Simulation summary

r²SCAN gives InIrZr in Pnma a magnitude of CQ(In) of 169 MHz and a max. NQR freq. (In) of 26.0 MHz.

r2SCAN+rVV10 gives HSO3F in P212121 a magnitude of CQ(S) of 13.5 MHz, a max. NQR freq. (S) of 7.62 MHz, an electric field gradient (EFG) Vzz at fluorine nuclei of 24.7 ×10²¹ V/m² and an EFG asymmetry (F) of 0.03.

r2SCAN+U predicts that MoInCa2O6 in P21/c has a magnitude of CQ(In) of 142 MHz, a max. NQR freq. (In) of 23.4 MHz, an electric field gradient (EFG) Vzz at molybdenum nuclei of 6.15 ×10²¹ V/m², an EFG asymmetry (Mo) of 0.31, a magnitude of CQ(Mo) of 3.27 MHz and a max. NQR freq. (Mo) of 0.965 MHz.

r²SCAN predicts that Mg2Ga6Ge in Immm has a magnitude of CQ(Ge) of 29.3 MHz and a max. NQR freq. (Ge) of 4.66 MHz.